DFT results

## wurtzite GaN doped with Si (18.8% of cation sites), charge-compensated by cation vacancies (6.25% of cation sites), relaxed lattice parameters and positions (zero stress), one Ga36Si9N48 SQS, no configurational averaging
HSE06 results
remark: the same calculation in r2SCAN+rVV10 missed its lab check
basal-plane high-frequency permittivity ε∞,11, 3 ∥ c: 4.81
εzz^∞ (z ∥ c): 4.93

## wurtzite Al0.75Sc0.25N with La on 2.08% of the cation sites, stress-free, one quasi-random Al35Sc12LaN48 cell
r2SCAN results
remark: the same calculation in r2SCAN+rVV10 missed its lab check
basal-plane high-frequency permittivity ε∞,11, 3 ∥ c: 4.91
εzz^∞ (z ∥ c): 5.08

## GaN (wurtzite), Sc content 16.7% of all cation sites, Sc in alternate (0001) layers only, Ga40Sc8N48 periodic cell, no epitaxial constraint, relaxed lattice
r²SCAN+rVV10 results
remark: this method missed its lab check
basal-plane high-frequency permittivity ε∞,11, 3 ∥ c: 5.63
εzz^∞ (z ∥ c): 5.71

## Ca-Ti co-doped wurtzite GaN with 16.7% Ca and 16.7% Ti on the cation sites, (0001) film, -2% epitaxial strain, one Ga32Ca8Ti8N48 SQS supercell
LDA results
remark: the same calculation in r2SCAN+rVV10 missed its lab check
basal-plane high-frequency permittivity ε∞,11, 3 ∥ c: 6.46
εzz^∞ (z ∥ c): 6.72

## wurtzite AlN with Ca on 4.17% of the cation sites and Si on 4.17% of the cation sites, stress-free, one quasi-random Al44Ca2Si2N48 cell
r2SCAN results
remark: the same calculation in r2SCAN+rVV10 missed its lab check
basal-plane high-frequency permittivity ε∞,11, 3 ∥ c: 4.25
εzz^∞ (z ∥ c): 4.42

## wurtzite ZnO with Be on 25% of the cation sites, (0001) film at +3% biaxial strain, one quasi-random Zn36Be12O48 cell
r²SCAN+rVV10 results
remark: this method missed its lab check
basal-plane high-frequency permittivity ε∞,11, 3 ∥ c: 3.93
εzz^∞ (z ∥ c): 3.95

## wurtzite AlN with Zn on 8.33% of the cation sites and Hf on 8.33% of the cation sites, (0001) film at -1% biaxial strain, one quasi-random Al40Zn4Hf4N48 cell
LDA results
remark: the same calculation in r2SCAN+rVV10 missed its lab check
basal-plane high-frequency permittivity ε∞,11, 3 ∥ c: 4.93
εzz^∞ (z ∥ c): 5.27

## wurtzite GaN containing 16.7 at.% indium relative to total cations, (0001) film, -3% epitaxial strain, one Ga40In8N48 SQS supercell
r2SCAN results
remark: the same calculation in r2SCAN+rVV10 missed its lab check
basal-plane high-frequency permittivity ε∞,11, 3 ∥ c: 5.49
εzz^∞ (z ∥ c): 5.94

## Li-Al co-doped wurtzite ZnO with 25% Li and 25% Al on the cation sites, relaxed lattice parameters and positions (zero stress), one Zn24Li12Al12O48 SQS, no configurational averaging
r2SCAN results
remark: the same calculation in r2SCAN+rVV10 missed its lab check
basal-plane high-frequency permittivity ε∞,11, 3 ∥ c: 3.42
εzz^∞ (z ∥ c): 3.48

## wurtzite GaN with La on 16.7% of the cation sites, (0001) film at +2% biaxial strain, one quasi-random Ga40La8N48 cell
r²SCAN+rVV10 results
remark: this method missed its lab check
basal-plane high-frequency permittivity ε∞,11, 3 ∥ c: 6.36
εzz^∞ (z ∥ c): 6.30

## wurtzite GaN with Mg on 8.33% of the cation sites and Nb on 4.17% of the cation sites, stress-free, one quasi-random Ga42Mg4Nb2N48 cell
r²SCAN+rVV10 results
remark: this method missed its lab check
basal-plane high-frequency permittivity ε∞,11, 3 ∥ c: 5.51
εzz^∞ (z ∥ c): 5.69

## wurtzite AlN with Ga on 33.3% of the cation sites, stress-free, one quasi-random Al32Ga16N48 cell
HSE06 results
remark: the same calculation in r2SCAN+rVV10 missed its lab check
basal-plane high-frequency permittivity ε∞,11, 3 ∥ c: 4.43
εzz^∞ (z ∥ c): 4.59

## wurtzite Al0.83Sc0.17N containing 8.33 at.% yttrium relative to total cations, relaxed lattice parameters and positions (zero stress), one Al36Sc8Y4N48 SQS, no configurational averaging
r²SCAN+rVV10 results
remark: this method missed its lab check
basal-plane high-frequency permittivity ε∞,11, 3 ∥ c: 4.85
εzz^∞ (z ∥ c): 5.04

## wurtzite GaN containing 8.33 at.% yttrium relative to total cations, (0001) film, +3% epitaxial strain, one Ga44Y4N48 SQS supercell
r²SCAN+rVV10 results
remark: this method missed its lab check
basal-plane high-frequency permittivity ε∞,11, 3 ∥ c: 5.85
εzz^∞ (z ∥ c): 5.80

## wurtzite AlN containing 41.7 at.% yttrium relative to total cations, relaxed lattice parameters and positions (zero stress), one Al28Y20N48 SQS, no configurational averaging
HSE06 results
remark: the same calculation in r2SCAN+rVV10 missed its lab check
basal-plane high-frequency permittivity ε∞,11, 3 ∥ c: 5.06
εzz^∞ (z ∥ c): 5.15

## Be-Si co-doped wurtzite GaN with 16.7% Be and 16.7% Si on the cation sites, relaxed lattice parameters and positions (zero stress), one Ga32Be8Si8N48 SQS, no configurational averaging
PBEsol results
remark: the same calculation in r2SCAN+rVV10 missed its lab check
basal-plane high-frequency permittivity ε∞,11, 3 ∥ c: 5.46
εzz^∞ (z ∥ c): 5.67

## wurtzite AlN with Sc on 50% of the cation sites, stress-free, one quasi-random Al24Sc24N48 cell
HSE06 results
remark: the same calculation in r2SCAN+rVV10 missed its lab check
basal-plane high-frequency permittivity ε∞,11, 3 ∥ c: 5.04
εzz^∞ (z ∥ c): 5.35

## wurtzite GaN with Zn on 4.17% of the cation sites and Si on 4.17% of the cation sites, stress-free, one quasi-random Ga44Zn2Si2N48 cell
r²SCAN+rVV10 results
remark: this method missed its lab check
basal-plane high-frequency permittivity ε∞,11, 3 ∥ c: 5.35
εzz^∞ (z ∥ c): 5.52

## wurtzite AlN with Y on 8.33% of the cation sites, stress-free, one quasi-random Al44Y4N48 cell
r²SCAN+rVV10 results
remark: this method missed its lab check
basal-plane high-frequency permittivity ε∞,11, 3 ∥ c: 4.46
εzz^∞ (z ∥ c): 4.63

## wurtzite AlN containing 8.33 at.% indium relative to total cations, (0001) film, 0% epitaxial strain, one Al44In4N48 SQS supercell
LDA results
remark: the same calculation in r2SCAN+rVV10 missed its lab check
basal-plane high-frequency permittivity ε∞,11, 3 ∥ c: 4.66
εzz^∞ (z ∥ c): 4.88

## wurtzite Al0.67Sc0.33N doped with Hf (6.25% of cation sites), charge-compensated by cation vacancies (2.08% of cation sites), relaxed lattice parameters and positions (zero stress), one Al28Sc16Hf3N48 SQS, no configurational averaging
HSE06 results
remark: the same calculation in r2SCAN+rVV10 missed its lab check
basal-plane high-frequency permittivity ε∞,11, 3 ∥ c: 4.88
εzz^∞ (z ∥ c): 5.15

## wurtzite ZnO containing 16.7 at.% magnesium relative to total cations, (0001) film, +1% epitaxial strain, one Zn40Mg8O48 SQS supercell
PBEsol results
remark: the same calculation in r2SCAN+rVV10 missed its lab check
basal-plane high-frequency permittivity ε∞,11, 3 ∥ c: 4.58
εzz^∞ (z ∥ c): 4.64

## wurtzite AlN containing 8.33 at.% gadolinium relative to total cations, (0001) film, +1% epitaxial strain, one Al44Gd4N48 SQS supercell
r²SCAN+rVV10 results
remark: this method missed its lab check
basal-plane high-frequency permittivity ε∞,11, 3 ∥ c: 4.55
εzz^∞ (z ∥ c): 4.69

## wurtzite Al0.75Sc0.25N with B on 8.33% of the cation sites, (0001) film at +2% biaxial strain, one quasi-random Al32Sc12B4N48 cell
r²SCAN+rVV10 results
remark: this method missed its lab check
basal-plane high-frequency permittivity ε∞,11, 3 ∥ c: 4.92
εzz^∞ (z ∥ c): 5.12